Cu2Co2AsSb in P4mm by PET-OMat-S (machine-learned potential) -> B_0 116 GPa
InGa3O6 in R3, rhombohedral, +1.5% uniaxial strain along [0001] by GW (G₀W₀@PBE) -> computed VBM–CBM gap 3.69 eV; vs measured: (In0.25Ga0.75)2O3 (alloy): band gap = 4.55 eV (PLD film)
Sc2GaN3 in P-3m1, trigonal by MACE-MPA-0 (machine-learned potential) (remark: without LO-TO splitting) -> highest phonon wavenumber at q = 0 (without LO–TO splitting) 620 cm^-1
Be3Cd4SeTe6 in Cm, monoclinic by PET-MAD-S 1.6 (machine-learned potential) -> Voigt–Reuss–Hill shear modulus 20.89 GPa, VRH Young's modulus 54.32 GPa
ZnIn2GeO6 in P-6m2, hexagonal by PBE -> theoretical density 6.169 g/cc, average distance from each atom to its closest neighbor 1.981 Å, a-axis length 3.424 Å, unit cell dimension c 12.29 Å, mean bond length between the Ge site and its 5 nearest neighbours 1.909 Å
Li2AgAlN2 in Pmn21, orthorhombic, at 12 GPa by PBE (remark: doubtful: the gap is so narrow that the bands may be inverted) -> effective mass of electrons 0.37 m0
FeAl3O6 in Pc by PBE+U -> maximum local spin moment 4.280 μB
AlB4N4As in Cm, monoclinic by GFN1-xTB (tight binding) -> electronic density of states near the Fermi level (within about 0.2 eV) 0.133 states/eV per atom, Voigt–Reuss–Hill shear modulus 29.48 GPa, VRH Young's modulus 71.98 GPa, ν (Hill average) 0.221, polycrystalline longitudinal elastic wave velocity v_l 5.536 km/s, polycrystalline shear wave velocity 3.314 km/s